(101)-oriented alpha-cristobalite SiO2 with 4.9 Q3 Si-OH surface sites per nm², band of the Si-O stretch of OH bonded to Si (one mode per cell) at the reacting site after the step O-H* + RuCp2 → O-Ru(C5H5)* + CpH, in-plane cell area of 1.6 nm² by DFT-PBEsol (remark: not checked against measurements; the product may have lower forms; rough, from few k-points) => infrared band strength per cell, summed over the two in-plane axes 230 km/mol
amorphous InGaZnO4 with a surface OH density of 6.9 nm⁻², band of the O-H stretch of OH bonded to Ga (one mode per cell) at the reacting site before the step O-H* + HfCl4 → O-HfCl3* + HCl, in-plane cell area of 1.2 nm² by r2SCAN+rVV10 (remark: not checked against measurements; one small patch, and a learned potential made the glass) => absolute IR intensity A per cell (E-field perpendicular to the surface) 7.9 km/mol
hydroxylated m-HfO2(-111) with 2.3 terminal and 2.3 bridging OH groups per nm², band of the bend of OH bonded to two Hf (the 2nd highest in wavenumber of 3 such; one mode per cell) at the reacting site before the step O-H* + O-HfCl3* → (O)2HfCl2* + HCl (earlier: HfCl4 binds at O-H and loses Cl as HCl), in-plane cell area of 1.3 nm² by DFT-PBEsol (remark: not checked against measurements) => absolute IR intensity A per cell (E-field perpendicular to the surface) 12 km/mol
clean (0001) surface of cobalt, band of the bend of CH bonded to two C (the 2nd highest in wavenumber of 3 such; one mode per cell) at the reacting site after the step aniline → NHPh* + H* (aniline dissociates at a bond to H), in-plane cell area of 0.8 nm² by rev-vdW-DF2 (remark: not checked against measurements; the product may have lower forms) => absolute IR intensity A per cell (E-field perpendicular to the surface) 0.0 km/mol
β-Si3N4(0001) with 6.0 NH2 and 6.0 NH per nm², band of the bend of CH bonded to two C (the 7th highest in wavenumber of 9 such; one mode per cell) at the reacting site after the step N-H* + SiPh(OMe)3 → N-SiPh(OMe)2* + MeOH, 1.5 nm² cell by DFT-PBEsol (remark: not checked against measurements; the product may have lower forms) => absolute IR intensity A per cell (E-field perpendicular to the surface) 0.2 km/mol
(110)-oriented silicon with hydrogen surface termination outside the reaction site, band of the symmetric Si-Cl stretch of Cl bonded to Si (mixed with the motion of the slab's own bonds; Si-Si stretch of Si bonded to three Cl and Si; the lower in wavenumber of 2 such; one mode per cell) at the reacting site after the step SiCl4(g) → SiCl3* + Cl* (at two bonded surface atoms (bare Si and bare Si)), in-plane cell area of 1.3 nm² by DFT-PBEsol (remark: not checked against measurements; the product may have lower forms; less sure, as it couples to atoms that were held) => absolute IR intensity A per cell (E-field perpendicular to the surface) 2.7 km/mol
hydroxyl-terminated α-Al2O3(0001) (15.3 μ-OH/nm²), band of the O-H stretch of hydrogen-bonded OH bonded to two Al (2 modes per cell) at the reacting site before the step O-H* + (O)2MoF4* → (O)3MoF3* + HF (earlier: MoF6 binds at O-H and loses F as HF, then the grafted group loses F as HF to another O-H), in-plane cell area of 1.4 nm² by DFT-PBEsol (remark: not checked against measurements) => absolute IR intensity A per cell (E-field perpendicular to the surface) 64 km/mol
Ru(0001) with a (2×2) O adlayer at quarter-monolayer coverage in hcp hollows, band of the C-C stretch of CH3 bonded to C (2 modes per cell) at the reacting site after the step ZnEt2 → ZnEt* + Et*, in-plane cell area of 1.0 nm² by DFT-PBEsol (remark: not checked against measurements; the product may have lower forms) => absolute IR intensity A per cell (E-field perpendicular to the surface) 0.2 km/mol
otherwise H-covered Ge(001)-2×1, band of the rock of GeH3 bonded to Ge (4 modes per cell) at the reacting site after the step Ge2H6(g) → GeH3* + GeH3* (at the two atoms of one dimer (bare Ge and bare Ge)), 2.6 nm² cell by rev-vdW-DF2 (remark: not checked against measurements; the product may have lower forms) => absolute IR intensity A per cell (E-field perpendicular to the surface) 0.5 km/mol
clean (111) surface of iridium, band of the bend of IrH bonded to 9 Ir (the lower in wavenumber of 2 such; one mode per cell) at the reacting site before the step Et* + H* → C2H6 (earlier: C2H6 dissociates at a bond to H), in-plane cell area of 1.0 nm² by rev-vdW-DF2 (remark: not checked against measurements) => absolute IR intensity A per cell (E-field perpendicular to the surface) 0.0 km/mol
MgO(111) bearing 13.1 bridging OH per nm², band of the bend of OH bonded to three Mg (the highest in wavenumber of 4 such; one mode per cell) at the reacting site after the step O-H* + Hf(NMe2)4 → O-Hf(NMe2)3* + HNMe2, in-plane cell area of 0.9 nm² by DFT-PBEsol (remark: not checked against measurements; the product may have lower forms; rough, from few k-points) => infrared band strength per cell, summed over the two in-plane axes 9.8 km/mol